Formula  Symmetry  Case  Method  Remark  Surface energy [J/m²]  measured
ordered InP0.75As0.25(11-20) slab  P3m1  slab thickness = 8.4 Å  PET-MAD-S 1.6 (machine-learned potential)  -  0.6  -
MgCd2STe2  Cm  (010) surface, 6.6 Å film  r2SCAN+D3(BJ)-ATM  -  0.4  -
NaBaAgSnSe4(100) slab  I-4  slab thickness = 14.8 Å  optB88-vdW  doubtful: it includes the strain energy of another functional's geometry  0.4  -
Fe2Co5Si(100) slab  Pbam  slab thickness = 12.0 Å  DFT-HSE06  doubtful: it includes the strain energy of another functional's geometry  2.1  -
4H-Ag(10-11) slab  -  slab thickness = 9.0 Å  DFT-r2SCAN  -  1.0  Ag (Fm-3m): mean surface energy = 1.14 J/m²
wurtzite LiBr  P63mc  (10-10) surface, 7.2 Å film  DFT-PBEsol  -  0.2  -
ScPd5Zn4  P4/mmm  (110) surface, 9.0 Å film  PET-OMAD-S (machine-learned potential)  -  1.2  -
TiRhZn(11-20) slab  P-3m1  slab thickness = 8.7 Å  DFT-PBEsol  -  1.8  -
Mn(0001) slab  P6_3/mmc  slab thickness = 9.9 Å  vdW-DF2  doubtful: it includes the strain energy of another functional's geometry  2.3  -
CuAlSTe(010) slab  Cc  slab thickness = 4.0 Å  SevenNet-l3i5 (machine-learned potential)  -  0.2  -
Rh3In4  R-3m  (0001) surface, 14.5 Å film  LDA (VWN)  doubtful: it includes the strain energy of another functional's geometry  1.2  -
Na2PdSe2(100) slab  Cmc2_1  slab thickness = 3.7 Å  DFT-r2SCAN  -  0.7  -
Bi  P63/mmc  (0001) surface, 10.4 Å film  GAM  -  0.3  Bi (phase not stated): mean surface energy = 0.521 J/m² (512 K, in vacuum or argon)
Hf2Pt2GaBi  I-42d  (110) surface, 4.5 Å film  MS1  doubtful: it includes the strain energy of another functional's geometry  1.6  -
KHgSe  C2/m  (001) surface, 21.7 Å film  DFT-PBEsol  -  0.1  -
La3Bi2Se  P-3m1  (10-10) surface, 7.8 Å film  HSE03  doubtful: it includes the strain energy of another functional's geometry  1.2  -
Nb4Pt(100) slab  Fmmm  slab thickness = 3.4 Å  r2SCAN+SOC  doubtful: it includes the strain energy of another functional's geometry  2.5  -
Ta2Nb  P-3m1  (10-10) surface, 16.1 Å film  DFT-PBEsol  -  3.0  -
ordered Sn0.75Ge0.25O2(001) slab  Immm  slab thickness = 10.0 Å  rigid-ion Morse (force field)  -  1.9  -
ordered ScTe0.5Se0.5(11-20) slab  P6_3/mmc  slab thickness = 3.9 Å  DFT-PBEsol  -  0.7  -
Sc4FeZn3  P4/mmm  (110) surface, 4.5 Å film  DFT-PBEsol  -  1.4  -
InTeS(010) slab  P2_1/c  slab thickness = 10.4 Å  DFT-r2SCAN  -  0.2  -
CrNi5  P-62m  (10-10) surface, 11.0 Å film  DFT-PBEsol  -  2.8  -
KTaN2(110) slab  I-42d  slab thickness = 4.1 Å  PET-MAD-S 1.6 (machine-learned potential)  -  1.8  -
Pt4GaSn(101) slab  P4/mmm  slab thickness = 13.7 Å  r2SCAN+SOC  doubtful: it includes the strain energy of another functional's geometry  1.2  -
MgPtIn4(100) slab  I4/mcm  slab thickness = 10.3 Å  DFT-PBEsol  -  0.8  -
wurtzite-derived Mg2SbN3(110) slab  Cmc2_1  slab thickness = 10.2 Å  HISS+SOC  doubtful: it includes the strain energy of another functional's geometry  1.9  -
BaMg2Sn2(100) slab  P4/nmm  slab thickness = 9.7 Å  DFT-PBEsol  -  0.7  -
ZnGaNO(010) slab  Pmc2_1  slab thickness = 11.2 Å  DFT-r2SCAN  -  1.5  -
Co2NiAl5  I4mm  (100) surface, 5.9 Å film  HSE12  doubtful: it includes the strain energy of another functional's geometry  1.5  -
TaRuSi  Pnma  (010) surface, 5.8 Å film  optB88-vdW  doubtful: it includes the strain energy of another functional's geometry  3.0  -
PtPd2Au(11-20) slab  C2/m  slab thickness = 4.2 Å  vdW-DF2  doubtful: it includes the strain energy of another functional's geometry  1.2  -